According to rev-vdW-DF2, a single Ta dopant replacing a host atom 1.2 Å under the Cu(110) surface (remark: this method missed its lab check on pure metals) has a substitution energy (Ta taken from solid Ta, Cu returned to solid Cu) of 1.10 eV and a segregation energy (from the like site 3.7 Å deep, negative if this site is favored) of -0.08 eV.
At the r2SCAN level, an O atom (neighbours Ga at 1.84 Å (which has 5 O), Ga at 1.85 Å (4 O), Zn at 2.16 Å (5 O), Zn at 2.44 Å (5 O)) in amorphous InGaZnO_x (In/Ga/Zn molar ratio 1/2/1) (quenched structure 1, no defects) (remark: not checked against measurements; a learned potential made the glass) shows an initial-state O 1s binding-energy shift (relative to its element's mean in the defect-free film) of -0.14 eV.
According to ωB97M-V//ωB97X-D3(BJ), the gas-phase dissociative ionization e⁻ + imidazole → C3H3N2 (SMILES C1=CN=C[N]1) + H⁺ + 2 e⁻ has a thermochemical threshold energy at 0 K of 17.52 eV.
According to HSE06 (partly with r2SCAN force constants) + T-matrix and Boltzmann transport, Pt replacing Si (Pt_Si) in β-Si3N4 (charge state -4, off-center Pt, phonon-carrier scattering neglected, directionally averaged) (remark: the same calculation in r2SCAN missed its lab check on dopants that give free carriers; the defect's scattering is probably a little low; this method makes the pure crystal's conductivity far too high) has a lattice thermal conductivity at 300 K (1e17 defects/cm³) of 202 W/(m K), a lattice thermal conductivity at 300 K (1e18 defects/cm³) of 187 W/(m K), a lattice thermal conductivity at 300 K (1e19 defects/cm³) of 124 W/(m K) and a lattice thermal conductivity at 300 K (1e20 defects/cm³) of 43.0 W/(m K).
At the ωB97M-V/SMD//B3LYP-D4 level, the aqueous cleavage of the Si-Si bond of Si(OH)-Si under the dimer of a nine-atom cage cut from Si(100) and capped with H (a cluster model of silicon) by HF (associative attack at 1 molar etchant, with 3 more water molecules included explicitly) (remark: this method missed its lab check; in ωB97M-V/SMD it lies below a neighboring minimum, so is no barrier from that side) shows a Gibbs energy of the first transition state relative to the separated reactants (Si-F forms and 2 H transfers, 25 °C) of 53.2 kJ/mol.
According to r2SCAN+rVV10, the etch step (*Si)2(*SiH)SiH + HF(g) + H2O(g) → (*Si)2(*SiH)SiF + H2(g) + H2O(g) (HF replacing H, with H2O as the proton's relay) on Si(100)-(2×1), with one H on each dimer atom (1.18 nm² cell) has a length of the new Si-F bond in the product of 1.61 Å.
According to r2SCAN, hexagonal SiC in P63mc, No. 186 (4H, equibiaxial tensile strain in the (10-10) plane, out-of-plane stress relaxed) has a mean in-plane true stress (at 12% biaxial strain) of 42.4 GPa and a mean in-plane true stress (at 14% biaxial strain) of 45.0 GPa.
At the HSE06 level, an O antisite on the N site neighboring a vacancy on the N sublattice (O_N–V_N) in sinoite (Si2N2O) (charge -1, spin 1/2, about C1 symmetry, nucleus: O with 2 Si at 1.63 to 1.65 Å, part of the defect, 2.59 Å from the atom with the most spin) shows an isotropic ¹⁷O hyperfine coupling a of -28.2 MHz, an axial ¹⁷O hyperfine coupling b (A∥ = a + 2b) of -1.74 MHz, a quadrupole coupling eQVzz/h of ¹⁷O of -5.10 MHz, a field-gradient asymmetry η of 0.54, a net spin on the atom (in its Voronoi cell) of 0.025 electrons and a net s spin on the atom (in its PAW sphere) of 0.003 electrons.